Simulation summary

Q: What does hybrid DFT (HSE06) give for infinite-layer YNiO2 (remark: doubtful)?
A: The net magnetization is 0.23 μ_B/atom.

Task: estimate the PBEsol+D3(BJ) result for AgSb2PSe2 [I-4m2].
Answer: density of states within about 0.2 eV of the Fermi energy 0.419 states/eV per atom

Task: estimate the DFT (r2SCAN) result for NiIn [Cmmm] (9 GPa).
Answer: density of states within about 0.4 eV of the Fermi energy 0.429 states/eV per atom

Task: estimate the DFT (LDA) result for Zn4As [Pm-3m].
Answer: enthalpy of formation 0.62 eV/atom

Task: estimate the AM05 result for Ba3As2Bi [P-62m].
Answer: cell volume per atom 38.3 Å³ per atom

Task: estimate the DFT-PBEsol result for TaW2Al [Fm-3m].
Answer: mass density 15.07 g/cm^3, nearest-neighbor distance averaged over all atoms 2.741 Å, a-axis lattice constant 6.331 Å and Al-site bond length averaged over the 8 nearest neighbours 2.741 Å

Q: What does HISS give for FeNb2S6 [Cc]?
A: The maximum site-projected spin moment is 2.308 μ_B.

Task: estimate the DFT (LDA) result for delta′-NbN [P63/mmc] (+1.12% shear strain between [0001] and [1-100]).
Answer: calculated energy gap 0.00 eV
As measured, unstrained NbN (δ, cubic, Fm-3m) has a band gap of 0 eV (a metal, no gap).